Simulation summary

A C atom (bonded to 2 H, C and Si) of intact adsorbed (3-aminopropyl)triethoxysilane on dehydrated amorphous SiO2 with strained, exposed Si sites and 1.4 free OH/nm² (surface coverage 0.69 nm⁻²) was studied in PBEsol ΔSCF on r2SCAN+rVV10 geometries (remark: its lab check passed, but had no case like this; one small patch, and a learned potential made the glass; the surface is metastable, as it has a lower form), where its core-level C 1s binding energy (from the vacuum level of the adsorbate-free surface, calibrated to one measured line) equals 290.23 eV.

A C atom (bonded to 3 H and Al; C-Al 1.98 Å) of intact adsorbed AlMe3 on clean m-HfO2(001) (surface coverage 0.95 nm⁻²) was studied in HSE06 ΔSCF on r2SCAN+rVV10 geometries (remark: its lab check passed, but had no case like this; the surface is metastable, as it has a lower form; at best metastable, as a reacted form is lower), where its core-level C 1s binding energy (from the vacuum level of the adsorbate-free surface, calibrated to one measured line) equals 288.59 eV.

A C atom (bonded to 2 H, O and C; one of 3 alike) of intact adsorbed (3-aminopropyl)triethoxysilane on amorphous Al2O3 with 7.2 OH per nm² (coverage 0.45 per nm²) was studied in HSE06 ΔSCF on r2SCAN+rVV10 geometries (remark: its lab check passed, but had no case like this; one small patch, and a learned potential made the glass; the surface is metastable, as it has a lower form), where its core-level C 1s binding energy (from the vacuum level of the adsorbate-free surface, calibrated to one measured line) equals 291.84 eV.

A C atom (bonded to 3 H and Si; one of 3 alike) of intact adsorbed SiMe4 on beta-Si3N4 (0001) (clean surface) (surface coverage 0.67 nm⁻²) was studied in PBEsol ΔSCF on r2SCAN+rVV10 geometries (remark: its lab check passed, but had no case like this; the surface is metastable, as it has a lower form; at best metastable, as a reacted form is lower), where its core-level C 1s binding energy (from the vacuum level of the adsorbate-free surface, calibrated to one measured line) equals 290.21 eV.

A C atom (bonded to O and Mo; one of 3 alike) of intact adsorbed Mo(CO)6 on pristine Pd(111) (surface coverage 0.95 nm⁻²) was studied in RPBE ΔSCF on r2SCAN+rVV10 geometries (remark: its lab check passed, but had no case like this; at best metastable, as a reacted form is lower), where its core-level C 1s binding energy (from the Fermi level, calibrated to one measured line) equals 285.61 eV.

A C atom (bonded to 2 H, C and Al; one of 3 alike) of intact adsorbed AlEt3 on NH2- and H-passivated Si(100)-2×1 (one of each per dimer, NH2 lining one side of the row and H the other) (surface coverage 0.85 nm⁻²) was studied in r2SCAN ΔSCF on r2SCAN+rVV10 geometries (remark: its lab check passed, but had no case like this), where its core-level C 1s binding energy (from the vacuum level of the adsorbate-free surface, calibrated to one measured line) equals 287.25 eV.

Within RPBE ΔSCF on r2SCAN+rVV10 geometries, a C atom (in C4H12N2Ti; bonded to 3 H and N; C-N 1.44 Å) of the adsorbed product of the step Ti(NMe2)3* → Ti(NMe2)2* + NMe2* (earlier: Ti(NMe2)4 dissociates at its bond to NMe2) on bare Mo(110) (coverage 0.89 per nm²) (remark: its lab check passed, but had no case like this; the product may have lower forms; the hole is probably overscreened in this small cell) is found to have a core-level C 1s binding energy (from the Fermi level, calibrated to one measured line) of 285.61 eV.

Within PBEsol ΔSCF on r2SCAN+rVV10 geometries, a C atom (bonded to 2 H, C and Ga; C-C 1.53 Å, C-Ga 1.98 Å; one of 2 alike) of intact adsorbed GaEt3 on bare Ge(100), with buckled dimers (p(2×2)) (coverage 0.78 per nm²) (remark: its lab check passed, but had no case like this; at best metastable, as a reacted form is lower) is found to have a core-level C 1s binding energy (from the vacuum level of the adsorbate-free surface, calibrated to one measured line) of 288.20 eV.

Within r2SCAN ΔSCF on r2SCAN+rVV10 geometries, a C atom (bonded to H, N and 2 C; C-N 1.47 Å, C-C 1.54 Å) of intact adsorbed SiH3(NiPr2) on surface-hydroxylated m-ZrO2(-111) (4.5 OH_br/nm²) (surface coverage 0.75 nm⁻²) (remark: its lab check passed, but had no case like this; a bond of the surface opens) is found to have a core-level C 1s binding energy (from the vacuum level of the adsorbate-free surface, calibrated to one measured line) of 290.03 eV.

A C atom (in C9H24N3Ti; bonded to 3 H and N; C-N 1.44 Å) of reacted Ti(NEtMe)4 (split into C9H24N3Ti (on Si and Ti) and C3H8N (on Ti)) on bare C54-phase TiSi2(001) (surface coverage 0.64 nm⁻²) was studied in r2SCAN ΔSCF on r2SCAN+rVV10 geometries (remark: its lab check passed, but had no case like this; the thin slab distorts; the surface is metastable, as it has a lower form; other products may be lower), where its core-level C 1s binding energy (from the Fermi level, calibrated to one measured line) equals 285.79 eV.

Within r2SCAN ΔSCF on r2SCAN+rVV10 geometries, a C atom (bonded to H and 2 C, and to 2 W of the surface) of intact adsorbed ZrCp(NMe2)3 on pristine W(110) (surface coverage 0.88 nm⁻²) (remark: its lab check passed, but had no case like this; partly dissociated, with a bond stretched by over 18%) is found to have a core-level C 1s binding energy (from the Fermi level, calibrated to one measured line) of 284.61 eV.

Within PBEsol ΔSCF on r2SCAN+rVV10 geometries, a C atom (bonded to 2 F and C, and to As of the surface) of intact adsorbed hexafluorobutadiene on bare GaAs(110) (coverage 0.74 per nm²) (remark: its lab check passed, but had no case like this) is found to have a core-level C 1s binding energy (from the vacuum level of the adsorbate-free surface, calibrated to one measured line) of 293.91 eV.

Within r2SCAN ΔSCF on r2SCAN+rVV10 geometries, a C atom (bonded to 3 H and C; 3.5 Å above the adsorbate-free surface's top heavy atom; one of 3 alike) of intact adsorbed Si(OEt)4 on bare Cu(111) (coverage 0.67 per nm²) (remark: its lab check passed, but had no case like this) is found to have a core-level C 1s binding energy (from the Fermi level, calibrated to one measured line) of 285.15 eV.

Within RPBE ΔSCF on r2SCAN+rVV10 geometries, a C atom (in C4H11NSi; bonded to 3 H and C; one of 2 alike) of reacted SiH3(NEt2) (split into C4H11NSi (on Ir and O), OH (with O from the slab, with no bond to the surface) and H (on Ir)) on (2×2)-O_fcc/Ir(111) at θ_O = 0.25 (surface coverage 0.98 nm⁻²) (remark: its lab check passed, but had no case like this; other products may be lower; the hole is probably overscreened in this small cell) is found to have a core-level C 1s binding energy (from the Fermi level, calibrated to one measured line) of 284.70 eV.

Within PBEsol ΔSCF on r2SCAN+rVV10 geometries, a C atom (bonded to O and 2 C) of intact adsorbed hexafluoroacetylacetone (enol) on (0001)-oriented wurtzite-phase ZnO, surface-hydroxylated to 5.6 bridging OH groups/nm² (surface coverage 0.92 nm⁻²) (remark: its lab check passed, but had no case like this; the slab has an unscreened polarization field; the slab's own field lowers the top's lines by roughly 0.2 eV against the substrate's; a bond of the surface opens) is found to have a core-level C 1s binding energy (from the vacuum level of the adsorbate-free surface, calibrated to one measured line) of 289.71 eV.

A C atom (bonded to 2 H, C and Si) of intact adsorbed Si(nPr)(OMe)3 on O(2×2)/Ru(0001) surface with hcp-site O at 1/4 ML coverage (surface coverage 0.57 nm⁻²) was studied in r2SCAN ΔSCF on r2SCAN+rVV10 geometries (remark: its lab check passed, but had no case like this), where its core-level C 1s binding energy (from the Fermi level, calibrated to one measured line) equals 284.45 eV.